Simulation summary

| Crystal | Space group | System | Method | Remark | Result |
|---|---|---|---|---|---|
| theta-alumina | C2/m | N substituting for O next to Si substituting for Al (N_O–Si_Al), charge +1, spin 1/2, on the Al site with 4 O at a mean 1.77 Å and the O site with 3 Al at a mean 1.79 Å, about C1 symmetry, nucleus: N with 1 Si at 1.72 Å and 2 Al at 1.86 to 1.97 Å, part of the defect and with the most spin | r²SCAN on HSE06 geometries | in a test radical the isotropic part was over 25% off the all-electron value | isotropic ¹⁴N hyperfine coupling a 50.6 MHz; axial ¹⁴N hyperfine coupling b (A∥ = a + 2b) 39.5 MHz |
| wurtzite GaN | P63mc | Fe on Ga's site next to Li on Ga's site, charge -2, spin 5/2, about Cs symmetry, nucleus: N with 3 Ga at 1.93 to 1.94 Å and 1 Fe at 2.02 Å, 2.02 Å from the atom with the most spin | PBEsol on HSE06 geometries | - | isotropic ¹⁴N hyperfine coupling a 6.00 MHz; axial ¹⁴N hyperfine coupling b (A∥ = a + 2b) 0.99 MHz; quadrupole coupling eQVzz/h of ¹⁴N -0.79 MHz; net spin on the atom (in its Voronoi cell) 0.169 electrons |
| h-boron nitride | P6₃/mmc | C substituting for B next to C substituting for B (C_B–C_B), at the measured lattice, charge +1, spin 1/2, about C2v symmetry, nucleus: N with 2 C at 1.39 Å and 1 B at 1.52 Å, 1.39 Å from the atom with the most spin | DFT-HSE06 | - | isotropic ¹⁴N hyperfine coupling a -13.1 MHz; axial ¹⁴N hyperfine coupling b (A∥ = a + 2b) -3.25 MHz; quadrupole coupling eQVzz/h of ¹⁴N 2.38 MHz; field-gradient asymmetry η 0.60; net spin on the atom (in its Voronoi cell) -0.042 electrons; net s spin on the atom (in its PAW sphere) -0.006 electrons |
| 2H-aluminum nitride | - | Hf substituting for Al next to an Al monovacancy (Hf_Al–V_Al), charge +1, spin 3/2, about Cs symmetry, nucleus: N with 2 Al at 1.84 Å and 1 Hf at 1.96 Å, 3.27 Å from the atom with the most spin | DD-PBE0 on HSE06 geometries | the ground state is unsure | isotropic ¹⁴N hyperfine coupling a 5.72 MHz; axial ¹⁴N hyperfine coupling b (A∥ = a + 2b) 2.36 MHz; quadrupole coupling eQVzz/h of ¹⁴N -1.58 MHz; net spin on the atom (in its Voronoi cell) 0.152 electrons |
| beta-silicon nitride | - | Al substituting for Si next to a Si antisite on the N site (Al_Si–Si_N), charge +1, spin 1/2, on the N site with 3 Si at a mean 1.73 Å, about C1 symmetry, nucleus: N with 3 Si at 1.72 to 1.73 Å, 3.09 Å from the atom with the most spin | DFT-HSE06 | this charge is never the stable one | isotropic ¹⁴N hyperfine coupling a 10.7 MHz; axial ¹⁴N hyperfine coupling b (A∥ = a + 2b) 2.17 MHz; quadrupole coupling eQVzz/h of ¹⁴N -2.07 MHz; field-gradient asymmetry η 0.17; net spin on the atom (in its Voronoi cell) 0.043 electrons; net s spin on the atom (in its PAW sphere) 0.004 electrons |
| Si2N2O | Cmc21 | Bi on Si's site, charge 0, spin 1/2, about C1 symmetry, nucleus: N with 2 Si at 1.70 to 1.71 Å and 1 Bi at 2.10 Å, 3.35 Å from the atom with the most spin | DD-PBE0 on HSE06 geometries | - | isotropic ¹⁴N hyperfine coupling a 20.3 MHz; axial ¹⁴N hyperfine coupling b (A∥ = a + 2b) 4.93 MHz; quadrupole coupling eQVzz/h of ¹⁴N -2.56 MHz; net spin on the atom (in its Voronoi cell) 0.086 electrons |
| m-zirconia | - | Al substituting for Zr next to N substituting for O (Al_Zr–N_O), charge +1, spin 1/2, on the O site with 3 Zr at a mean 2.09 Å, about C1 symmetry, nucleus: N with 1 O at 1.39 Å, 1 Al at 1.93 Å and 1 Zr at 2.24 Å, part of the defect and with the most spin | DFT-HSE06 | this charge is never the stable one | isotropic ¹⁴N hyperfine coupling a 32.0 MHz; axial ¹⁴N hyperfine coupling b (A∥ = a + 2b) 41.3 MHz; quadrupole coupling eQVzz/h of ¹⁴N -6.50 MHz; field-gradient asymmetry η 0.64; net spin on the atom (in its Voronoi cell) 0.793 electrons; net s spin on the atom (in its PAW sphere) 0.021 electrons |
| rutile tin dioxide | - | N substituting for O next to Zn substituting for Sn (N_O–Zn_Sn), charge +2, spin 1/2, about C1 symmetry, nucleus: N with 2 O at 1.35 to 1.36 Å and 1 Zn at 2.17 Å, part of the defect and with the most spin | DD-PBE0 on HSE06 geometries | - | isotropic ¹⁴N hyperfine coupling a 38.2 MHz; axial ¹⁴N hyperfine coupling b (A∥ = a + 2b) 39.1 MHz; quadrupole coupling eQVzz/h of ¹⁴N 5.06 MHz; net spin on the atom (in its Voronoi cell) 0.621 electrons |
| ZrSiO4 | I41/amd | La on Zr's site next to N on O's site, charge 0, spin 1, about Cs symmetry, nucleus: N with 1 Si at 1.79 Å, 1 Zr at 2.29 Å and 1 La at 2.67 Å, part of the defect and with the most spin | r²SCAN on HSE06 geometries | the ground state is unsure; in a test radical the isotropic part was over 25% off the all-electron value | isotropic ¹⁴N hyperfine coupling a 45.3 MHz; axial ¹⁴N hyperfine coupling b (A∥ = a + 2b) -20.3 MHz |
| diamond-cubic Ge | Fd-3m | N on Ge's site next to a vacancy of Ge, at the measured lattice, charge 0, spin 1/2, about Cs symmetry, nucleus: N with 3 Ge at 1.94 to 1.95 Å, part of the defect, 4.35 Å from the atom with the most spin | DFT-HSE06 | probably depends on the cell's size; sensitive to the k-mesh | isotropic ¹⁴N hyperfine coupling a -0.08 MHz; axial ¹⁴N hyperfine coupling b (A∥ = a + 2b) 0.11 MHz; quadrupole coupling eQVzz/h of ¹⁴N -4.50 MHz; field-gradient asymmetry η 0.00; net spin on the atom (in its Voronoi cell) 0.003 electrons; net p spin on the atom (in its PAW sphere) 0.001 electrons |
| cubic magnesium oxide | Fm3̄m | N substituting for O next to N substituting for O (N_O–N_O), charge +3, spin 1/2, about C2v symmetry, nucleus: N with 1 N at 1.19 Å and 6 Mg at 2.17 to 2.54 Å, part of the defect and with the most spin | PBEsol on HSE06 geometries | - | isotropic ¹⁴N hyperfine coupling a 2.38 MHz; axial ¹⁴N hyperfine coupling b (A∥ = a + 2b) 23.6 MHz; quadrupole coupling eQVzz/h of ¹⁴N 3.28 MHz; net spin on the atom (in its Voronoi cell) 0.423 electrons |